Formula & Symmetry & System & Method & Remark & Result \\
\hline
Al₂YLaO₆ & R32, rhombohedral & point defect Pb_Al, 1 in 8 & DFT (PBE) & doubtful: it includes the strain energy of another functional's geometry & substitution energy E_sub 8.23 eV \\
ZnPTe₃ & C2/m, monoclinic & - & HSE06 hybrid DFT & - & calculated bandgap energy 0.81 eV \\
TiHfSi₂O₈ & Imm2, orthorhombic & - & SevenNet-l3i5 (machine-learned potential) & - & volume per atom 9.9 Å3/atom \\
Mo₂S₃Se & C2/m, monoclinic & 2D form, 1 layer & rev-vdW-DF2 & doubtful & electron affinity (EA) 4.09 eV \\
Nb₂Y₅LaO₁₄ & C2/m, monoclinic & - & DFT (PBE) & - & mean interatomic distance between lanthanum and its 4 nearest neighbouring atoms 2.459 Å; mean interatomic distance between yttrium and its 4 nearest neighbouring atoms 2.282 Å \\
Al₃Ga₂P₃As₂ & Cm, monoclinic & (010) slab, 3.9 Å film & DFT (PBE) & - & ionization potential 5.56 eV \\
GaInSSe & R3m, rhombohedral & point defect Zn_In, 1 in 7 & MACE-MPA-0+D3(BJ) (machine-learned potential) & - & substitution energy E_sub 0.02 eV \\
NiRu & P4/mmm, tetragonal & - & DFT (PBEsol) & doubtful: it includes the strain energy of another functional's geometry & formation energy from the elements 0.18 eV per atom \\